| Formula | Symmetry | System | Theory | Remark | Result |
|---|---|---|---|---|---|
| tausonite (strontium titanate) | - | substitutional Mo on the Ti site | r²SCAN with HSE06 band edges + a polaron self-interaction correction | a charge may not be stable; such peaks were too low in GaN | emission peak if radiative (hole capture at charge +1) 1.78 eV |
| TiN (titanium nitride) | Fm-3m | (210) cleavage, cut between atomic planes 0.95 Å apart, with Ti and N outermost on both sides | r2SCAN | r2SCAN probably overstates the clean faces' magnetism | rigid separation energy (at a rigid opening of 1.05 Å) 3.438 J/m²; rigid separation energy (at a rigid opening of 1.4 Å) 4.221 J/m²; rigid separation energy (at a rigid opening of 1.9 Å) 4.867 J/m²; rigid separation energy (at a rigid opening of 2.6 Å) 5.282 J/m²; rigid separation energy (at a rigid opening of 3.6 Å) 5.510 J/m²; rigid separation energy (rigidly separated, far apart) 5.611 J/m² |
| amorphous InGaZnO4 quenched at 3 K/ps | - | O atom (bonded to 3 In and 1 Ga; 3.09 Å from the defect) at an O vacancy (charge +2; the missing O was bonded to 1 In and 2 Ga; nearest metals Ga at 2.4 Å, Zn at 2.7 Å, Ga at 2.7 Å, In at 2.8 Å and Zn at 2.8 Å) | HSE06 on r²SCAN geometries | such values missed their lab check; a learned potential made the glass | quadrupole coupling C_Q of ¹⁷O -3.78 MHz |
| Sr2Cu2O5 | Pbam | r2SCAN structure, axes c < a < b | PBEsol | it has a gap, or nearly one, in some functional, so may be no metal | ballistic conductance per area (across the (001) plane) 0.340 ×10¹⁵ S/m²; ballistic conductance per area (across the (100) plane) 0.141 ×10¹⁵ S/m²; ballistic conductance per area (across the (010) plane) 0.101 ×10¹⁵ S/m²; ballistic conductance per area (across the (110) plane) 0.139 ×10¹⁵ S/m²; ballistic conductance per area (across the (101) plane) 0.301 ×10¹⁵ S/m²; ballistic conductance per area (across the (011) plane) 0.325 ×10¹⁵ S/m² |